First-principles data

1. low-density a-InGaZnO4 model with ρ = 5.53 g·cm⁻³, O atom (bonded to 1 In and 2 Zn; 3.01 Å from the defect) at two interstitial H from a split H2 (charge 0; as one H on metal and a hydroxyl; the metals nearest to either H are Zn at 1.6 Å, Ga at 2.4 Å, Zn at 2.5 Å, Ga at 2.6 Å and Zn at 2.7 Å): DFT-r2SCAN (remark: not checked against measurements; a learned potential made the glass; with the core hole its sign may differ) initial-state chemical shift of the O 1s binding energy from its mean in the defect-free film -0.61 eV, initial-state contribution to the O 1s binding energy shift, referenced to the same atom with no defect present -0.66 eV
2. interstitial H in amorphous In-Sc oxide (In:Sc = 5:1), mean over sites: HISS + transition-state theory with r2SCAN prefactors (remark: a learned potential made the glass; not checked against measurements) log10 proton hopping rate [s⁻¹], lowest-Ea jump to a neighboring O, charge +1, 100 °C 4.4, log10 proton hopping rate [s⁻¹], lowest-Ea jump to a neighboring O, charge +1, 250 °C 6.8, log10 proton hopping rate [s⁻¹], lowest-Ea jump to a neighboring O, charge +1, 400 °C 8.2
3. the gas-phase ion-pair formation e⁻ + Ir(NMe2) → Ir⁻ + NMe2⁺ (rearranged) + e⁻: PBE0-D3(BJ)//ωB97X-D3(BJ) (remark: not checked against measurements) thermochemical threshold at 0 K 7.20 eV
4. α-SnO (P4/nmm), F interstitial defect: DFT-HSE06 (remark: an unsure finite-size correction; a lower state may be missing; a charge may not be stable; this method missed its lab check) (-1/+1) transition level below the conduction band 0.04 eV
5. short-circuited W(110)/wurtzite Al0.67Sc0.33N(0001)/W(110) capacitor, 8 cation planes thick, ordered alloy with zigzag chains of the rarer cation, bcc W strained to fit the film, abrupt single-domain model, with 1/3 N removed for each outermost cation at its top interface, polarized toward the top interface: r2SCAN+rVV10 (remark: not checked against measurements) change in conduction band offset at the top electrode relative to the stoichiometric interface -0.36 eV
6. single B atom inserted into amorphous Ta36Si14N50, in one cell, at the most stable site, with nearby atoms Si 2.05, Si 2.15, Ta 2.29, Ta 2.44, Ta 2.59, Ta 2.63, Ta 2.69, Ta 2.92 Å away, without zero-point energy: RPBE on rescaled r2SCAN geometries (remark: not checked against measurements; a learned potential made the glass) solution energy at the most stable site per atom, relative to α-rhombohedral B 0.06 eV
7. initially clean Al(111) with 29.0 H atoms added per nm², recoil ejection of Al from the surface, kick along the outward normal to the Al atom, which has 6 Al-H and 1 Al-Al bonds to the surface and lies 1.93 Å below the highest atom, 0.83 nm² cell at 0 K: RPBE on r2SCAN geometries (remark: the same calculation in r2SCAN missed its lab check on differences between elements' cohesive energies) unrelaxed removal energy of neutral Al (all atoms fixed) 6.53 eV
8. sapphire (Al2O3), Mg–Y defect pair (Mg_Al–Y_Al), ground-state structure at each charge state q: DFT-HSE06 (remark: the supercell may bias an open shell's anisotropy; not checked against measurements) lowest diagonal component of the elastic dipole tensor in its principal axes, for charge state +1 and a Fermi level at the valence band edge (positive if it swells the crystal) 26.7 eV, intermediate principal value of the elastic dipole tensor (positive = expansive) for charge state +1, Fermi level at the VBM 29.9 eV, maximum principal elastic dipole, charge +1, EF − E_VBM = 0 (positive for expansion) 35.8 eV
9. amorphous In-Zn oxide (In:Zn = 1:3), O atom (bonded to 4 Zn; 3.04 Å from the defect) at an O vacancy with one H 3.0 Å away (charge -1; as H on metal; the missing O was bonded to 1 In and 3 Zn; the metals nearest to the vacant site are Zn at 1.4 Å, Zn at 1.5 Å, In at 2.1 Å, Zn at 2.5 Å and Zn at 3.2 Å): HSE06 on r2SCAN geometries (remark: such values missed their lab check; a learned potential made the glass; it may ionize in a larger cell; metals trap two of the electrons, and in HSE06 such forms are almost never as stable as charge +1) oxygen-17 quadrupolar coupling C_Q -2.42 MHz
10. (0001) face of beta-Si3N4 carrying 6.0 OH and 6.0 NH groups per square nanometer, etch step (*N)2(*NH)Si(OH) + H2O(g) → (*N)(*NH)Si(OH)2 + *NH (H2O breaking the Si-N back bond (to *N), with a neighbouring group of the surface as the proton's relay), simulation cell of 1.50 nm²: RPBE//r2SCAN+rVV10 (remark: not checked against measurements; the surface is metastable, as it has a lower form) adsorption energy E_ads before reaction (negative = exothermic) -0.23 eV, ΔE_rxn from isolated reactants to product 1.52 eV, energy change on forming the product from the separated reactants at the most favourable site identified 0.43 eV
11. clean GaN(10-10), surface N atom (bonded to 3 Ga, and to Al of the adsorbate; level with the adsorbate-free surface's top heavy atom) beside intact adsorbed AlMe2Cl, adsorbed at an areal density of 1.01/nm²: r2SCAN+rVV10 (remark: at best metastable, as a reacted form is lower) N-Ga bond distance 1.92 Å, surface–adsorbate N–Al bond length 1.91 Å
12. MgO (Fm-3m), Au on Mg's site, charge +3, atom: Mg with 6 O at 2.03 to 2.17 Å, 3.1 Å from the defect: DFT-r2SCAN Mg Bader charge q (ground state) 1.67 e, Δq_Bader(Mg) relative to the pristine bulk 0.00 e